DFT results

formula; space group; system; theory; remark; lowest stable charge [e]
ordered In0.75Al0.25As; P-43m; Ru-for-Al substitution, ordered phase of the alloy; DD-RSH-CAM; a charge may not be stable; -1